First-principles data

amorphous InGaZnO4 (cooled at 270 K/ps), O atom (neighbours Zn at 1.94 Å (which has 4 O), Zn at 1.94 Å (4 O), Zn at 2.02 Å (4 O), In at 2.22 Å (4 O); 2.97 Å from the defect) at an O vacancy (charge +1; the missing O was bonded to 1 In and 3 Zn; nearest metals In at 1.8 Å, Zn at 2.2 Å, Zn at 2.4 Å, Zn at 2.5 Å and Ga at 3.5 Å) by HSE06 on r2SCAN geometries (remark: a learned potential made the glass; it may ionize in a larger cell; this form is never the stable one in HSE06) => integrated s spin density within the atom's PAW sphere 0.011 electrons, atomic p spin population (PAW sphere) 0.088 electrons
intermediate in the aqueous oxidation of the Si-H bond of Si-H at a corner of a ten-atom cage cut from silicon and capped with H, as on a (111) face (a cluster model of silicon) by HO2⁻, 3 further explicit waters, etchant at 1 mol/L, multistep oxidation; at this point: adduct by B3LYP-D4/C-PCM => d(Si–H) for the bond to the leaving group 1.498 angstrom, Si–O bond distance (new bond) 1.863 angstrom, ∠(new ligand–central atom–leaving group) 92 deg
the reaction Cu(cod)* → Cu(cyclo[CH2CH2CHCHCH2CHCHCH])* + H* on Cu(111), cod: 1,5-cyclooctadiene by harmonic transition-state theory on rev-vdW-DF2 (remark: this method missed its lab check on barriers; the barrier may be too low, as DFT didn't follow the whole path) => decadic logarithm of the forward rate coefficient in s⁻¹ at 200 °C 0.2, decadic logarithm of the forward rate coefficient in s⁻¹ at 300 °C 2.5, decadic logarithm of the forward rate coefficient in s⁻¹ at 400 °C 4.0, log10 of the backward rate constant in site⁻¹ s⁻¹ at 300 °C and unit coverages 8.7
free pair of neutral palladium and bismuth atoms, lowest-energy state found, with respect to the isolated atoms by scalar-relativistic ωB97M-V (remark: not checked against measurements; lacks spin-orbit coupling, which matters here) => interatomic potential energy U(r) at r = 2 Å 2.156 eV, interatomic potential energy U(r) at r = 2.2 Å -0.224 eV, interatomic potential energy U(r) at r = 2.4 Å -1.068 eV